Computed values

Q: What does r²SCAN give for a (0 0 1)-oriented surface of Ta₂N₃F in C2/m, #12?
A: The E_vac − E_VBM is 6.84 eV.